DFT results

r²SCAN predicts that Ba3Tm2O5Cl2 (space group I4/mmm) (remark: 4f moments left out) has a magnetization M of 0.00 Bohr magnetons per atom.
HSE06 with charge correction, with the valence edge from PBE+U shifted to HSE06 gives 6-nm-thick Ba-doped Ga24In12N36 a trap energy measured from the top of the valence band of 1.072 eV.
r²SCAN predicts that Tm2Ni4InGa (space group Pmm2) has a density ρ of 9.65 g/cm3, a decomposition energy (negative if stable) of 27 meV/atom and a Fermi-level density of states of 0.59 per eV per atom.
r²SCAN gives HoHfN2 (space group P4/mmm) (remark: 4f moments left out) a magnetization M of 0.00 Bohr magnetons per atom.
r²SCAN gives Ni31Si12 (space group P321) a magnetization M of 0.00 Bohr magnetons per atom.
r²SCAN gives YF3 (space group P63/m) a density ρ of 4.54 g/cm3 and a crystal binding energy relative to isolated atoms of 6.16 eV per atom. Experiment gives YF3 (Pnma) a density of 5.069 g/cm³ and a cohesive energy of 6.14 eV per atom (heats of formation).
r²SCAN gives Si: silicon with 1 B and 1 Si added, structure 48b1cc a net change in energy since the start of -0.37 eV.
r²SCAN gives LaCuPb (space group P6_3/mmc) a density ρ of 8.76 g/cm3, a decomposition energy (negative if stable) of 33 meV/atom, a crystal binding energy relative to isolated atoms of 4.08 eV per atom and a Fermi-level density of states of 0.16 per eV per atom.
r²SCAN+rVV10 predicts that KGaI2 (space group Cmcm) has an E_f of -0.94 eV per atom.
r²SCAN+rVV10 gives NaCl·H2O (space group Pmma) an E_f of -1.49 eV per atom.
GGA-PBE gives Ba2Pt2Cd (space group Immm) a volume per atom of 27.9 Å³ per atom.
HSE06 predicts that Sr2PdO3 (space group Immm) has a calculated electronic band gap of 2.04 eV.
the learned potential PET-MAD (on structures that it relaxed and DFT didn't) predicts that RbCaH3 (space group Pm-3m) (ion: H, by: vacancy) has a MLIP energy barrier for hydrogen migration via the vacancy mechanism of 0.38 eV and a MLIP migration energy for three-dimensional vacancy-mediated H diffusion of 0.38 eV.
r²SCAN predicts that SrIr3B2 (space group P6/mmm) has a volume per atom of 13.7 Å³ per atom.
r²SCAN predicts that ReSi2 (space group P4/mmm) has a calculated electronic band gap of 0.00 eV. As measured, ReSi2 (phase not stated) has an optical gap of 0.2 eV (298 K, optical reflectivity).
r²SCAN gives Li3Pd2H2 (space group I4/mmm) a magnetization M of 0.00 Bohr magnetons per atom.
effective-mass theory with HSE06 parameters and dopant level, in ionisation statistics predicts that cadmium-doped GaP (doping level 1×10¹⁷/cm³, strain +0.45%) has a temperature at which carriers freeze out of 202 K.
GGA-PBE gives NC–Si–CH2–Si–H dimers at −1% strain an energy cost of strain and steric crowding of 0.37 eV per dimer and an ionization potential (IP) of 6.35 eV.
r²SCAN predicts that OsIr3Al4 (space group I4/mmm) has a density ρ of 13.57 g/cm3, a decomposition energy (negative if stable) of -8 meV/atom, a crystal binding energy relative to isolated atoms of 6.43 eV per atom and a Fermi-level density of states of 0.14 per eV per atom.
r²SCAN+rVV10 gives Sc3TiAs4 (space group Pm-3m) a volume per atom of 19.4 Å³ per atom.
r²SCAN+rVV10 gives CsI3 (space group R-3m) a density ρ of 4.68 g/cm3, a decomposition energy (negative if stable) of 22 meV/atom and a crystal binding energy relative to isolated atoms of 2.22 eV per atom. In the lab, CsI3 (orthorhombic, Pnma) shows a density of 4.47 g/cm³ (298 K).
VASP (PBEsol) predicts that CuGaS2:Cd (40% CuAlS2, [Cd] = 10^17.2 cm⁻³, growth temperature 850 °C, anion share 1, Cu share 1) has a base-10 logarithm of the compensating charge per cubic centimeter of 17.17 and a supersaturation Δμ of -0.751 eV.
r²SCAN gives Rb3W2Mo4As6 (space group I4/mmm) a magnetization M of 0.00 Bohr magnetons per atom.
r²SCAN+rVV10 predicts that Ra2RuH6 (space group P6_3mc) has an E_f of -0.57 eV per atom.